PtAu2Zn (P4mm), Hg substituting for Zn, 1 in 8 by SCAN+rVV10 → density of states within about 0.4 eV of the Fermi level 0.305 states/eV per atom
Mg$_2$GaAl$_3$O$_8$ (R3m), nitrogen atom occupying an oxygen lattice site (next to 3 Al and 1 Mg), site fraction 1/32 by SevenNet-l3i5 (machine-learned potential) → substitution energy 5.97 eV
RbAgC$_2$ (P4/mmm), strontium atom occupying a rubidium lattice site, site fraction 1/8 by PBEsol+D3(BJ) (remark: doubtful: it includes the strain energy of another functional's geometry) → substitution energy -0.82 eV
Ca$_2$Mg$_3$Y(110) (P4/mmm), 5.4 Å thick by DFT (PBEsol) (remark: doubtful) → density of states within about 0.2 eV of the Fermi level 1.069 states/eV per atom
6R-TaS$_2$, calcium atom occupying a tantalum lattice site (site 2 of 2), site fraction 1/8 by DFT (LDA) → density of states within about 0.4 eV of the Fermi level 0.440 states/eV per atom
FeAl (Pm-3m), Cr substituting for Al, 1 in 16 by v2-sregTM → density of states within about 0.4 eV of the Fermi level 1.015 states/eV per atom, spin polarisation near the Fermi level -62.67 %, largest spin moment on one atom 0.610 μB
Y4SiPTe2 (P2/m), neutral P-on-Si antisite, 32-atom cell by DFT (r2SCAN) → mean outward shift of the defect site's first shell of neighbours -0.015 Å, largest shift of a host atom 0.021 Å
PtCu$_2$Al(110) (F$\bar{4}$3m), 4.2 Å thick by HSE12s (remark: doubtful: it includes the strain energy of another functional's geometry) → surface energy 1.39 J/m²
CuC4NH3I (P-1) by rev-vdW-DF2 (remark: doubtful) → hole mass (harmonic mean over directions) 2.181 m_e
CdZnSeTe (Pmn2$_1$), gallium atom occupying a zinc lattice site, site fraction 1/8 by DFT (r2SCAN) → substitution energy 1.30 eV
Sb$_4$SeTe$_5$ (P2/m), nanosheet, 1-layer slab by r2SCAN+D3(BJ) → mean distance to the nearest neighbour 2.992 Å, height between the outermost atoms 7.385 Å, lattice constant a 4.219 Å, lattice constant b 7.304 Å
Mg$_5$VO$_6$(010) (C2/m), 9.0 Å thick by DFT (r2SCAN) → theoretical band gap 0.00 eV
BaRu$_2$O$_6$(100) (Pbam), 12.0 Å thick by hybrid DFT (HSE06) (remark: doubtful: it includes the strain energy of another functional's geometry) → surface energy 0.68 J/m²
Sr$_2$Bi$_3$(001) (Pnna), 6.6 Å thick by DFT (r2SCAN) → density of states within about 0.2 eV of the Fermi level 0.590 states/eV per atom
Rb2OsO4 (I-42m) by DFT (LDA) → electron effective mass 2.54 electron masses
WSnS$_2$Te$_2$ (Cm), nanosheet, 3L by hybrid DFT (HSE06) → density of states within about 0.2 eV of the Fermi level 0.274 states/eV per atom